At the r²SCAN level, monolayer SnS in the SnS-type structure (at +4% strain along the zigzag axis with the other axis held, relaxed from a polar start) (remark: not checked against measurements) shows a unit-cell length along the armchair direction of 4.485 angstrom, an in-plane lattice constant along zigzag of 4.104 angstrom, a vertical distance between the topmost and bottommost atoms of 2.88 angstrom, a polar displacement of the metal atoms along the armchair direction of 0.540 angstrom, an in-plane dipole moment per unit area (2D polarization) of 364 pC/m and a cation effective charge over the full polar displacement of 3.9 e.
At the GGA-PBEsol level, a single SnTe sheet adopting the SnS crystal structure (at -2% biaxial strain, relaxed from a polar start) (remark: not checked against measurements; it has no polar well) shows a unit-cell length along the armchair direction of 4.384 angstrom, an in-plane lattice constant along zigzag of 4.384 angstrom, a vertical distance between the topmost and bottommost atoms of 3.21 angstrom, a polar displacement of the metal atoms along the armchair direction of 0.000 angstrom, an armchair component of the 2D stress (tension taken as positive) of -1.70 N/m and a 2D membrane stress in the zigzag (ZZ) direction (+ tensile, − compressive) of -1.70 N/m.